Computed values

NaBiTe2 (11-20) (R3m), 5.2 Å film by r²SCAN (remark: doubtful: it includes the strain energy of another functional's geometry) -> γ_surf 0.18 J/m^2
HfPtS4 (P2/m), isolated sheet, 3 layers by PBE+D3(BJ) -> cleavage energy Ecl 0.35 J/m^2
Ti4C3N (R-3m), neutral Ti vacancy (next to 3 C and 3 N), 32-atom cell, from the pure elements by MACE-MPA-0 (machine-learned potential) -> energy of formation 6.44 eV
corundum-type indium(III) oxide (R-3c) by HSE06@PBE -> calculated minimum direct band gap 2.720 eV; vs observed: In2O3 (bixbyite, Ia-3): band gap 2.9 eV
In2AlGaSe2Te2 (Pm) by LDA -> average volume per atom 28.8 Å³/atom
γ-Y2Si2O7 (P21/c), Zr substituting for Y, 25% Zr by r²SCAN -> M_tot per cell 1 μ_B, maximum spin magnetic moment on a single atom 0.692 μ_B
Ga2NAs (R3m) by GGA-PBEsol -> density of electronic states g(E) within roughly 0.2 eV on either side of the Fermi level 0.130 states/eV per atom
InAl2P2As (11-20) (P3m1), 6.0 Å film by LDA -> ionization potential (IP) 5.72 eV